Calculated properties

Compound & Symmetry & Case & experiment & Method & Calculated bandgap energy [eV] \\
\hline
willemite-II Si3N4 & I-43d & (111)-plane biaxial strain: +1.2% & unstrained Si3N4 (amorphous): band gap 4.8 eV (photoelectron spectroscopy) & PBE0@PBE & 6.06 \\
Al2PAs & R3m & +1% biaxial strain in the (0001) plane & - & PBE0@PBE & 2.75 \\
Ni6PtCoSi4 & Pm & - & - & vdW-DF-C09 & 0.00 \\
Ga8CuLu2 & P4/mmm & - & - & PBE & 0.00 \\
1T-NbSe2 & - & (0001)-plane biaxial strain: -1% & unstrained NbSe2 (P63/mmc): band gap 0 eV (a metal, no gap) & r²SCAN+rVV10 & 0.00 \\
TiGeSi & C2/c & (001)-plane biaxial strain: +1.6% & - & PBE & 0.00 \\
ordered Zr0.5Ti0.5 & Pm-3m & under 5 GPa & - & PBEsol & 0.00 \\
Ti2SrCaO6 & P4/mmm & - & - & PBEsol & 1.83 \\